1. MnNi3 (Pmmm): r2SCAN meta-GGA magnetisation 1.45 T, spin polarisation at Fermi level -54 % [lab value: MnNi3 (Cu3Au type, ordered, Pm-3m): saturation magnetisation = 1.11 T (annealed near 400 C, low temperature, approximate)]
2. Zn4GaSn (F-43m): r2SCAN meta-GGA mean Bader charge (Zn) 0.00 e, mean Bader charge (Ga) -0.03 e, mean Bader charge (Sn) 0.04 e
3. monoclinic Au2Cs3O4 (C2): r2SCAN shifted to the HSE06 gap refractive index at long wavelengths 1.96, electronic permittivity 3.84, refractive index at 589 nm 2.03, birefringence at long wavelengths 0.278, birefringence at 589 nm 0.343, Abbe number 16
4. K2OsO2Br4 (I4/mmm): r2SCAN with spin–orbit coupling valence spin splitting 0.00 meV, valence spin splitting coefficient α 0.00 eV Å, conduction spin splitting 0.00 meV, conduction spin splitting coefficient α 0.00 eV Å
5. Ba3Mg7Sn4 (C2/m): r2SCAN meta-GGA elastic constant (C44) 34.3 GPa, elastic constant (C55) 20.3 GPa, elastic constant (C66) 31.6 GPa, elastic constant (C15) -2.1 GPa, elastic constant (C25) -2.2 GPa, elastic constant (C35) 5.2 GPa
6. cubic Ge2NOSr6 (Fm-3m): r2SCAN+rVV10 electrons per atom (filled shells, N 2p) 4.9, band centre from the Fermi level (filled shells, N 2p) -1.10 eV
7. monoclinic BiO6SbV (C2/c): r2SCAN+U electrons per atom (filled shells, Bi 6s) 1.8, band centre from the valence band top (filled shells, Bi 6s) -9.22 eV, electrons per atom (filled shells, Bi 6p) 1.2, band centre from the valence band top (filled shells, Bi 6p) -5.11 eV, electrons per atom (filled shells, V 3d) 2.9, band centre from the valence band top (filled shells, V 3d) -3.68 eV
8. Na3Np4O12 (C2/c): r2SCAN meta-GGA electron mass (along b) 10 m_e, electron mass (at 3° from [101]) 16 m_e
9. monoclinic Br8In2PaPb (P2/m): HSE06 hybrid DFT calculated least direct gap 2.88 eV
10. KBaGdMo3O12 (C2), 155Gd Mössbauer spectrum: r2SCAN meta-GGA mean isomer shift against a source in SmPd3 0.59 mm/s
11. Cs2HgPtCl6 (I4/mmm): r2SCAN+rVV10 electrons per atom (filled shells, Cl 3p) 5.5, band centre from the valence band top (filled shells, Cl 3p) -2.89 eV
12. NbCuAl (I4mm): r2SCAN meta-GGA wavelength (dip in reflectance) 530 nm, reflectance (dip in reflectance) 46 %
13. orthorhombic SbV5 (Cmmm): r2SCAN meta-GGA mean interband ε2 from 800 to 2500 nm 45
14. trigonal Cu2Nb3S6 (P3m1): r2SCAN+rVV10 nearest neighbours (Cu–S) 2.18 Å, nearest neighbours (Nb–S) 2.46 Å
15. eta′-Cu6Sn5: r2SCAN meta-GGA absorption of a small sphere in water (400 to 700 nm) 12 μm²/μm³, absorption of a small sphere in water (700 to 1350 nm) 2.6 μm²/μm³
16. Sr2PtAlO6 (P-1): r2SCAN meta-GGA reflectance (450 nm) 14 %, reflectance (550 nm) 12 %, reflectance (633 nm) 10 %, reflectance (650 nm) 10 %
17. Ca3Mn(SO4)2(OH)6·3H2O (P63/mmc): r2SCAN+U electrons per atom (filled shells, Mn 3d) 4.8, band centre from the valence band top (filled shells, Mn 3d) -3.39 eV, electrons per atom (filled shells, H 1s) 0.3, band centre from the valence band top (filled shells, H 1s) -6.01 eV, electrons per atom (filled shells, S 3p) 1.2, band centre from the valence band top (filled shells, S 3p) -5.90 eV
18. tetragonal Cr3CuPd12 (P4/mmm): r2SCAN meta-GGA calculated band gap 0.00 eV
19. rhombohedral Cs4Np3Se8Th (R-3m): r2SCAN+rVV10 electrons per atom (filled shells, Np 5f) 4.2, band centre from the Fermi level (filled shells, Np 5f) -1.57 eV, electrons per atom (filled shells, Se 4p) 4.7, band centre from the Fermi level (filled shells, Se 4p) -3.86 eV
20. tetragonal AuPt4Sn3Sr2 (P-4m2): r2SCAN meta-GGA unscreened plasma energy of free electrons 4.72 eV, least unscreened plasma energy over polarisations 3.53 eV, lowest plasmon 11.98 eV, plasmonic quality −ε1/ε2 at 633 nm 0.52, sunlight absorbed by an opaque piece 37 %, daylight through a 10 nm film 37 %
21. monoclinic Ba2PSb2Sn2 (C2/m): r2SCAN+rVV10 states at the Fermi level 0.27 per eV per atom
22. monoclinic N6ScY5 (C2/m): r2SCAN meta-GGA elastic constant (C44) 129 GPa, elastic constant (C55) 129 GPa, elastic constant (C66) 131 GPa, elastic constant (C15) 4.4 GPa, elastic constant (C25) -5.3 GPa, elastic constant (C35) 0.1 GPa
23. orthorhombic ClInO (Pmmn): r2SCAN+rVV10 electron mass (along a) 0.30 m_e, electron mass (along b) 0.34 m_e, electron mass (along c) 0.43 m_e
24. monoclinic PdS3Sn (C2/m): r2SCAN+rVV10 elastic constant (C46) 0.2 GPa
25. monoclinic Cl5GaNa4 (C2/m): r2SCAN meta-GGA formation energy -1.80 eV/atom
26. tetragonal InTa2Ti2 (I4/mmm): r2SCAN meta-GGA permittivity at 633 nm (ε1) -5.0, permittivity at 633 nm (ε2) 23
27. tetragonal Ge4LaMn4Y (P4/mmm): r2SCAN meta-GGA mean Bader basin volume (La) 22.1 Å³, mean Bader basin volume (Y) 16.4 Å³, mean Bader basin volume (Mn) 14.4 Å³, mean Bader basin volume (Ge) 23.2 Å³
28. monoclinic Br8Pb2Pt (C2/m): r2SCAN+rVV10 volume 32.1 Å³/atom
29. triclinic K2B4O5(OH)4·H2O (P-1): r2SCAN meta-GGA shear modulus 14.3 GPa, Young's modulus 37.5 GPa, Poisson ratio 0.31, density 2.14 g/cm³, hydrostatic bulk modulus 33.3 GPa, universal anisotropy index 0.71
30. monoclinic Bi2ClRhS4 (C2/m): r2SCAN+rVV10 electron mass within layers 0.34 m_e, electron density of states mass 0.36 m_e, effective density of conduction states at 300 K 5.5e+18 per cm³, distance to the next conduction band 0.62 eV, hole mass 0.84 m_e, hole mass within layers 0.66 m_e
31. Fr3KCl4 (Cmmm): HSE06 hybrid DFT calculated least direct gap 5.57 eV, calculated band gap with spin-orbit coupling 5.20 eV, calculated least direct gap with spin-orbit coupling 5.38 eV
32. tetragonal MnZn2 (I4_1/amd): r2SCAN meta-GGA largest spin moment within a sphere 3.55 μB, mean spin splitting in the top 1 eV of filled states 0.216 eV, mean spin splitting in the bottom 1 eV of empty states 0.25 eV, largest spin polarisation of a current 28 %, best other order less best altermagnet 8.2 meV per magnetic atom